Simulation summary

Q: What does HSE06 + SOC give for p-type conduction in rhombohedral Bi6O8S (R-3)?
A: The Seebeck coefficient at 300 K (doping 1e+18 per cm³) is 663 μV/K, the Seebeck coefficient at 300 K (doping 1e+19 per cm³) is 466 μV/K, the Seebeck coefficient at 300 K (doping 1e+20 per cm³) is 280 μV/K and the Seebeck coefficient at 300 K (doping 1e+21 per cm³) is 122 μV/K.

Q: What does r2SCAN+rVV10 give for triclinic C20H20MnN2O8 (P-1)?
A: The mean phonon frequency (N) is 707 cm-1, the mean phonon frequency (H) is 1674 cm-1, the mean phonon frequency (Mn) is 178 cm-1, the mean phonon frequency (C) is 870 cm-1 and the mean phonon frequency (O) is 482 cm-1.